Calculated properties

Calculations on a missing oxygen atom near the interface of o-HfO$_{2}$(100) on a-SiO$_{2}$ (interface 2, 1.8 Å deep in orthorhombic HfO$_{2}$, Hf coordination 3) with HSE06 (remark: one site in one model; not converged with the cell's size; this method missed its lab check) yield an ε$_{vert}$(+1 → 0) − E$_{VBM}$(orthorhombic HfO$_{2}$) of 5.21 eV, an E$_{rel}$ (q: +1 → 0, after the vertical transition) of 1.17 eV, an ε$_{vert}$(0 → +1) − E$_{VBM}$(orthorhombic HfO$_{2}$) of 2.83 eV, an E$_{rel}$ (q: 0 → +1, after the vertical transition) of 1.20 eV and a ΔQ between the relaxed geometries of charge states +1 and 0 of 3.8 amu^½ Å.